Simulation summary

Within hybrid DFT (HSE06), a H interstitial defect (H<sub>i</sub>) in AlN (lowest-energy structure taken separately for each charge) (remark: not checked against measurements) is found to have a (+1/-1) defect level above the top of the valence band of 3.23 eV, a pressure dependence of the (+1/-1) level above E<sub>V</sub>, d(E<sub>T</sub> − E<sub>V</sub>)/dP of -4 meV/GPa and a ∂(E<sub>CBM</sub> − ε(+1/-1))/∂P of 48 meV/GPa.
Within DD-RSH-CAM, an Au dopant on a Ti site (AuTi) in anatase (TiO<sub>2</sub>) (remark: spin-orbit coupling matters here, and is left out; less sure for a partly filled d or f shell; a charge may not be stable) is found to have a (-2/-3) defect level above the top of the valence band of 3.28 eV and a (-2/-3) defect level below the bottom of the conduction band of 1.38 eV.
As on Mg's site in MgO in Fm-3m was studied in DD-RSH-CAM (remark: the host's gap may be too wide), where its (+3/+1) defect level above the top of the valence band equals 4.31 eV, its (+3/+1) defect level below the bottom of the conduction band equals 4.21 eV, its (+1/0) defect level above the top of the valence band equals 6.57 eV and its (+1/0) defect level below the bottom of the conduction band equals 1.95 eV.
Within hybrid DFT (HSE06), a Co interstitial defect (Co<sub>i</sub>) in InP (remark: a lower state may be missing; less sure for a partly filled d or f shell; this method missed its lab check) is found to have a (+2/+1) defect level above the top of the valence band of 0.33 eV and a (+2/+1) defect level below the bottom of the conduction band of 1.09 eV.
Within rev-vdW-DF2, Na substituting for W in free-standing monolayer 2H-WS<sub>2</sub> (remark: such values missed their lab check) is found to have a (-1/-2) defect level above the top of the valence band of 1.99 eV, a (-1/-2) defect level below the bottom of the conduction band of -0.13 eV and a charge-state transition energy E(-1/-2) on the absolute vacuum scale of -3.94 eV.
A Hf dopant on a Zn site (HfZn) in ZnTe was studied in DD-RSH-CAM (remark: spin-orbit coupling matters here, and is left out; less sure for a partly filled d or f shell), where its (+2/+1) defect level above the top of the valence band equals 1.14 eV, its (+2/+1) defect level below the bottom of the conduction band equals 1.66 eV, its (+1/0) defect level above the top of the valence band equals 1.86 eV, its (+1/0) defect level below the bottom of the conduction band equals 0.95 eV, its (0/-1) defect level above the top of the valence band equals 2.40 eV and its (0/-1) defect level below the bottom of the conduction band equals 0.41 eV.
Within r2SCAN with HSE06 band edges, P on O's site in ZnInGaO4 in R3m (on the 3a site with 3 Ga neighbours at a mean 1.91 Å) (remark: a lower state may be missing; a charge may not be stable; the host's gap may be too narrow; this method missed its lab check) is found to have a (+1/-1) defect level above the top of the valence band of 2.96 eV and a (+1/-1) defect level below the bottom of the conduction band of 0.06 eV.
A B dopant on a Se site (BSe) in orthorhombic GeAsSe in Pnna was studied in G0W0@r2SCAN + r2SCAN+rVV10 relaxation energies (remark: not converged with the cell's size; not checked against measurements), where its (+1/0) defect level above the top of the valence band equals 0.57 eV.